First-principles data

DFT-HSE06 predicts that a neutral V_Ir center in SrIrGe3 (#107) (25-atom supercell, elemental reference states) (remark: doubtful: it includes the strain energy of another functional's geometry) has a formation energy of 2.53 eV.

DFT-PBEsol gives a neutral Ga_Sc center in ScGa3Al2N6 (#115) (48-atom supercell, elemental reference states) a formation energy of 1.91 eV.

optB88-vdW gives a neutral Mg_Pd center (5-fold site) in Sr2MgPd3Ge4 (#115) (30-atom supercell, elemental reference states) (remark: doubtful: it includes the strain energy of another functional's geometry) a formation energy of 1.18 eV.

DFT-HSE06 predicts that a neutral V_Ti center (site 1 of 2) in BaTi4S8 (#166) (26-atom supercell, elemental reference states) (remark: doubtful: it includes the strain energy of another functional's geometry) has a formation energy of 5.76 eV.